According to HSE06 hybrid DFT, a Ge vacancy defect near the (001) Ge/Al2O3 interface (on the Ge side, 4.7 Å from interface 1 (Al2O3 on the top (001) face of Ge), site with 4 Ge nearest neighbors) (remark: one site in one model; this method missed its lab check) has an isotropic part of the 73Ge hyperfine tensor at the atom with the largest spin, charge state +1 of -147.4 MHz.
At the HSE06 hybrid DFT level, a Ge vacancy defect near the (001) Ge/GeO2 interface (8.4 Å into the Ge from interface 2, at a site bonded to 4 Ge) (remark: one site in one model; this method missed its lab check) shows an isotropic part of the 73Ge hyperfine tensor at the atom with the largest spin, charge state +1 of -139.4 MHz.